## Au at the Cu/β-Si3N4 coincidence phase boundary, (111) plane of Cu against (0001) plane of β-Si3N4, one solute per 0.50 nm² of interface, lattice-matched at 9:1 surface cells with a 0° twist, mismatch strain of -0.3% and -0.3% taken up by Si3N4
r²SCAN results
remark: not checked against measurements; an idealized interface, with no sites tried inside the Si3N4; may not be fully relaxed; the conductor would break within itself first; the fracture surfaces are metastable; includes a transfer of charge that parted faces wouldn't have
solute free-surface segregation energy, Si3N4 fracture surface vs bulk Cu substitutional site (negative if favourable): 0.75 eV